r2SCAN gives cubic Laves phase ZrZn₂ (no spin) a formation energy of -0.33 eV/atom. When ZrZn2 (Fd-3m) is measured, the formation enthalpy is -148 kJ/mol (298 K).